{"formula": "Al8Ag", "sg": "I4/mmm", "xc": "PBEsol", "calculated VBM–CBM gap [eV]": 0.0}
{"formula": "Cd2ZnMg3S4Se2", "sg": "P1", "xc": "HSE06", "calculated VBM–CBM gap [eV]": 3.2}
{"formula": "ZrLaSbO6(11-20) surface", "sg": "P312", "case": "thickness t = 10.8 Å", "xc": "HSE12s", "calculated VBM–CBM gap [eV]": 4.8}
{"formula": "VZrTe4", "sg": "P2/m", "xc": "LDA", "calculated VBM–CBM gap [eV]": 0.0}
{"formula": "RuTl2Cl2Br4", "sg": "C2/m", "xc": "HSE06", "calculated VBM–CBM gap [eV]": 1.1}
{"formula": "MnP-type PdGe(110) surface", "case": "thickness t = 6.1 Å", "xc": "PBEsol", "calculated VBM–CBM gap [eV]": 0.0}
{"formula": "SnBeSb2(110) surface", "sg": "I-42d", "case": "thickness t = 14.9 Å", "xc": "HSE06", "calculated VBM–CBM gap [eV]": 0.4}
{"formula": "Sn2Ti2Sc2O(100) surface", "sg": "I4/mmm", "case": "thickness t = 8.2 Å", "xc": "HSE06", "calculated VBM–CBM gap [eV]": 0.0}
{"formula": "Rb5CuO2Te", "sg": "P4/mmm", "xc": "HSE06", "calculated VBM–CBM gap [eV]": 2.2}
{"formula": "HRhS2", "sg": "Pmn21", "case": "sheet, 2 layers", "xc": "TM", "calculated VBM–CBM gap [eV]": 0.7}
{"formula": "TiRb2Cl4Br2(100) surface", "sg": "I4/mmm", "case": "thickness t = 7.1 Å", "xc": "HISS", "calculated VBM–CBM gap [eV]": 3.9}
{"formula": "Zn3Sr", "sg": "R-3m", "xc": "OFR2", "calculated VBM–CBM gap [eV]": 0.0}
{"formula": "Rh5Co", "sg": "P-3m1", "case": "(10-10) surface, 6.9 Å film", "xc": "r2SCAN", "remark": "doubtful", "calculated VBM–CBM gap [eV]": 0.0}
{"formula": "Al12Si", "sg": "Im-3", "xc": "HSE06", "calculated VBM–CBM gap [eV]": 0.0}
{"formula": "In2O3(11-20) surface", "sg": "R-3", "case": "thickness t = 5.5 Å", "xc": "HSE06", "calculated VBM–CBM gap [eV]": 2.6, "experiment": "bulk In2O3 (cubic bixbyite, Ia-3): optical gap = 3.75 eV"}
{"formula": "FeMoTi2", "sg": "P4/mmm", "xc": "optPBE-vdW", "calculated VBM–CBM gap [eV]": 0.0}
{"formula": "Au2Nb(10-10) surface", "sg": "P6/mmm", "case": "thickness t = 4.0 Å", "xc": "HSEsol+SOC", "calculated VBM–CBM gap [eV]": 0.0}
{"formula": "rutile-type ZrO2", "sg": "P42/mnm", "xc": "evGW0@r2SCAN", "calculated VBM–CBM gap [eV]": 5.5, "experiment": "ZrO2 (phase not stated): band gap = 5.8 eV"}
{"formula": "PdNiSr2Se4", "sg": "C2/m", "xc": "evGW0@r2SCAN", "calculated VBM–CBM gap [eV]": 0.7}
{"formula": "Nb3Hf2C2N3(100) surface", "sg": "C2/m", "case": "thickness t = 13.8 Å", "xc": "HSE06", "calculated VBM–CBM gap [eV]": 0.0}
{"formula": "Co5PdNi6", "sg": "Cmmm", "case": "(010) surface, 10.4 Å film", "xc": "r2SCAN", "calculated VBM–CBM gap [eV]": 0.0}
{"formula": "Cu3Au-type Pt3Mg(111) surface", "case": "thickness t = 4.5 Å", "xc": "HSE06", "calculated VBM–CBM gap [eV]": 0.0}
{"formula": "Cu2ScYO2TeSe", "sg": "Imm2", "xc": "WC", "calculated VBM–CBM gap [eV]": 0.7}
{"formula": "Sc6S5(110) surface", "sg": "C2/m", "case": "thickness t = 10.3 Å", "xc": "HSE06", "calculated VBM–CBM gap [eV]": 0.0}